Simulation summary

[r2SCAN meta-GGA] LuNiO3 (Pnma, no. 62), (11-3) surface plane: non-dissociative H2 adsorption energy with the r2SCAN functional = -0.19 eV
[r2SCAN meta-GGA] Nb4W5 (I4/mmm, no. 139), (310) surface plane: surface formation energy = 3.3 J m-2